First-principles data

Calculations on a Ga atom (bonded to 4 O at 1.78 to 1.93 Å) in low-density non-crystalline InGaZnO4 (mass density 5.24 g/cm³) (quenched structure 8, no defects) with HSE06 on r2SCAN geometries (remark: such values missed their lab check; a learned potential made the glass) yield a quadrupole coupling C_Q of ⁷¹Ga of -33.1 MHz.